Computed values

DFT (PBE) run on Si4GeC3 in Cm, +1.5% uniaxial strain along [010], other dimensions held finished: density of states N(E) averaged over approximately EF ± 0.2 eV = 0.114 states/eV per atom, uniaxial stress σ (positive in tension) = 3.159 GPa
WC run on L12 TiPt3 in Pm-3m, cubic, +1% (110) biaxial strain, out-of-plane dimension fixed (remark: doubtful: the k-mesh, or the interpolation on it, may be too coarse) finished: density of states N(E) averaged over approximately EF ± 0.2 eV = 0.364 states/eV per atom
DFT (PBEsol) run on NbTi2Si2Ge in P2/m finished: density of states N(E) averaged over approximately EF ± 0.2 eV = 0.576 states/eV per atom
SCAN run on L12 TaIr3 in Pm-3m finished: density of states N(E) averaged over approximately EF ± 0.2 eV = 0.303 states/eV per atom, Fermi-surface average of vF = 6.867 10⁵ m/s